Task: estimate the a mean-field microkinetic model on optB88-vdW//rev-vdW-DF2 (worse than guessing on published processes) result for thermal ALD of RuAl on Al-terminated RuAl(100) from RuCl4, then Al(CH3)2Cl, then H2 (doses: 10 Pa for 2 s then 100 Pa for 10 s then 100 Pa for 10 s, with 5 s purges) (remark: this model missed its lab check; growth from the precursor alone may be false; saturation is unsure, as dense layers rebuild the surface; no growth of RuAl, with solid C favoured; that may be false, as this functional puts deposition too far uphill; not yet steady; may be a numerical spike; a gap in growth may be false, as a full layer can jam in the model).
Answer: net Al growth per cycle (100 °C) 0.00 atoms/nm² and net Ru growth per cycle (100 °C) 0.010 atoms/nm²

Q: What does a mean-field microkinetic model on rev-vdW-DF2 (worse than guessing on published processes) give for a Ti(C₆H₆)₂/purge/AlCl₃/purge/H₂/purge thermal ALD cycle for TiAl on γ-TiAl(110) (Al-terminated) (doses: 10 Pa for 2 s then 100 Pa for 10 s then 100 Pa for 10 s, with 5 s purges) (remark: this model missed its lab check; the model has no sink for the precursor's carbon, so any that stays limits growth; saturation is unsure, as dense layers rebuild the surface; no growth of TiAl, with solid TiC favoured; that may be false, as this functional puts deposition too far uphill; not yet steady; the lack of growth may be false, as a ligand can't leave in the model)?
A: The net Al growth per cycle (200 °C) is 0.00 atoms/nm² and the net Ti growth per cycle (200 °C) is 0.00 atoms/nm².

Q: What does a mean-field microkinetic model on r²SCAN+rVV10//rev-vdW-DF2 (worse than guessing on published processes) give for thermal ABC-type ALD of Al<sub>3</sub>Ta (A = TaI<sub>5</sub>, B = Al(CH<sub>3</sub>)<sub>3</sub>, C = H<sub>2</sub>) on Al-terminated Al<sub>3</sub>Ta(110) (doses: 10 Pa for 2 s then 100 Pa for 10 s then 100 Pa for 10 s, with 5 s purges) (remark: this model missed its lab check; growth from the precursor alone may be false; saturation is unsure, as dense layers rebuild the surface; no growth of Al3Ta, with solid C favoured; that may be false, as this functional puts deposition too far uphill; the amount may depend on the film's assumed reach; the co-reactant alone keeps depositing its own metal)?
A: The net Al growth per cycle (300 °C) is 0.0063 atoms/nm² and the net Ta growth per cycle (300 °C) is 0.00 atoms/nm².

Task: estimate the a mean-field microkinetic model on optB88-vdW//rev-vdW-DF2 (worse than guessing on published processes) result for a thermal ALD NiAl film deposited by pulsing Ni(Me-amd)2 first, Al(CH<sub>3</sub>)<sub>2</sub>Cl second and H<sub>2</sub> third onto NiAl(110) terminated by both Al and Ni (doses: 10 Pa for 2 s then 100 Pa for 10 s then 100 Pa for 10 s, with 5 s purges, Me-amd: N,N'-dimethylacetamidinate) (remark: this model missed its lab check; growth from the precursor alone may be false; the precursor already loosens a ligand as it lands; the model has no sink for the precursor's carbon, so any that stays limits growth; self-limited growth, off the film's composition, with solid C favoured).
Answer: net Al growth per cycle (100 °C) 0.00 atoms/nm² and net Ni growth per cycle (100 °C) 2.5 atoms/nm²

Q: What does a mean-field microkinetic model on r²SCAN+rVV10//rev-vdW-DF2 (worse than guessing on published processes) give for thermal ALD of IrAl on the Al/Ir-terminated (110) surface of IrAl (first half-cycle Ir(CH<sub>2</sub>CHCH<sub>2</sub>)<sub>3</sub>, second half-cycle AlH<sub>3</sub>(N(CH<sub>3</sub>)<sub>3</sub>)) (doses: 10 Pa for 2 s then 100 Pa for 10 s, with 5 s purges) (remark: this model missed its lab check; the model has no sink for the precursor's carbon, so any that stays limits growth; the cycles deposit an excess of the co-reactant's metal, with solid C favoured; the co-reactant alone keeps depositing its own metal)?
A: The net Al growth per cycle (200 °C) is 3.7 atoms/nm² and the net Ir growth per cycle (200 °C) is 0.00 atoms/nm².

Task: estimate the a mean-field microkinetic model on RPBE//rev-vdW-DF2 (worse than guessing on published processes) result for thermal ALD of CoAl on Al/Co-terminated CoAl(110) from Co(acac)3, then Al(C2H5)3 (doses: 10 Pa for 2 s then 100 Pa for 10 s, with 5 s purges, acac: acetylacetonate) (remark: this model missed its lab check; the model has no sink for the precursor's carbon, so any that stays limits growth; no growth of CoAl, with solid C favoured; that may be false, as this functional puts deposition too far uphill).
Answer: net Al growth per cycle (100 °C) 0.00 atoms/nm², net Co growth per cycle (100 °C) 0.00 atoms/nm², net Al growth per cycle (200 °C) 0.00 atoms/nm², net Co growth per cycle (200 °C) 0.00 atoms/nm², net Al growth per cycle (400 °C) 0.00 atoms/nm² and net Co growth per cycle (400 °C) 0.00 atoms/nm²

Task: estimate the a mean-field microkinetic model on rev-vdW-DF2 (worse than guessing on published processes) result for thermal atomic layer deposition of Al<sub>3</sub>Ti from Ti(CH<sub>3</sub>)Cl<sub>3</sub> followed by AlH(CH<sub>3</sub>)<sub>2</sub> on the Al-terminated Al<sub>3</sub>Ti(110) surface (doses: 10 Pa for 2 s then 100 Pa for 10 s, with 5 s purges) (remark: this model missed its lab check; the model has no sink for the precursor's carbon, so any that stays limits growth; saturation is unsure, as dense layers rebuild the surface; the cycles deposit an excess of the co-reactant's metal, off the film's composition, with solid C favoured; the amount may depend on the film's assumed reach; the co-reactant alone keeps depositing its own metal).
Answer: net Al growth per cycle (200 °C) 14000 atoms/nm², net Ti growth per cycle (200 °C) 6.0 atoms/nm², net Al growth per cycle (300 °C) 490000 atoms/nm², net Ti growth per cycle (300 °C) 10 atoms/nm², net Al growth per cycle (400 °C) 1.8e+06 atoms/nm² and net Ti growth per cycle (400 °C) 6.9 atoms/nm²

Task: estimate the a mean-field microkinetic model on r²SCAN+rVV10//rev-vdW-DF2 (worse than guessing on published processes) result for thermal ABC-type ALD of Al<sub>3</sub>Sc (A = ScCl<sub>3</sub>, B = Al(CH<sub>3</sub>)<sub>3</sub>, C = H<sub>2</sub>) on Al/Sc-terminated Al<sub>3</sub>Sc(111) (doses: 10 Pa for 2 s then 100 Pa for 10 s then 100 Pa for 10 s, with 5 s purges) (remark: this model missed its lab check; saturation is unsure, as dense layers rebuild the surface; no growth of Al3Sc, with solid C favoured; that may be false, as this functional puts deposition too far uphill).
Answer: net Al growth per cycle (200 °C) 0.00 atoms/nm² and net Sc growth per cycle (200 °C) 0.00 atoms/nm²

Task: estimate the a mean-field microkinetic model on r²SCAN+rVV10//rev-vdW-DF2 (worse than guessing on published processes) result for thermal ALD of CuAl2 on Al-terminated θ-CuAl2(001) from Cu(acac)2, then Al(N(CH3)2)3, then H2 (doses: 10 Pa for 2 s then 100 Pa for 10 s then 100 Pa for 10 s, with 5 s purges, acac: acetylacetonate) (remark: this model missed its lab check; the precursor already loosens a ligand as it lands; the model has no sink for the precursor's carbon, so any that stays limits growth; saturation is unsure, as dense layers rebuild the surface; no growth of CuAl2, with solid Al2O3 favoured; that may be false, as this functional puts deposition too far uphill; not yet steady).
Answer: net Al growth per cycle (100 °C) -0.015 atoms/nm² and net Cu growth per cycle (100 °C) 0.0081 atoms/nm²

Q: What does a mean-field microkinetic model on r²SCAN+rVV10//rev-vdW-DF2 (worse than guessing on published processes) give for thermal ALD of RhAl on Al/Rh-terminated RhAl(110) using RhH(PF<sub>3</sub>)<sub>4</sub> and then Al(C<sub>2</sub>H<sub>5</sub>)<sub>3</sub> (doses: 10 Pa for 2 s then 100 Pa for 10 s, with 5 s purges) (remark: this model missed its lab check; growth from the precursor alone may be false; saturation is unsure, as dense layers rebuild the surface; no growth of RhAl, with solid Rh2P favoured; that may be false, as this functional puts deposition too far uphill; not yet steady)?
A: The net Al growth per cycle (100 °C) is 0.00 atoms/nm² and the net Rh growth per cycle (100 °C) is 0.10 atoms/nm².